DFT results

diamond (C), Au at a substitutional site, charge -2, spin 1/2, about Cs symmetry, nucleus: C with 3 C at 1.48 to 1.49 Å and 1 Au at 1.92 Å, with the most spin by r2SCAN on HSE06 geometries (remark: in a test radical the isotropic part was over 25% off the all-electron value) → isotropic ¹³C hyperfine coupling constant 75.5 MHz, axial component b of the carbon-13 hyperfine tensor (A∥ = a + 2b) 41.3 MHz
4H-SiC in P63mc, Sc on Si's site next to interstitial C, 4H polytype, charge -2, spin 1/2, on the quasi-cubic site of Si, about Cs symmetry, nucleus: C with 4 Si at 1.86 to 1.94 Å, 2.69 Å from the atom with the most spin, mean of 2 alike by HSE06 → isotropic ¹³C hyperfine coupling constant 37.3 MHz, axial component b of the carbon-13 hyperfine tensor (A∥ = a + 2b) 2.74 MHz, Voronoi atomic spin population ρ 0.032 electrons, s-projected spin magnetization within the atom's PAW sphere 0.005 electrons, N_p↑ − N_p↓ in the atom's PAW sphere 0.015 electrons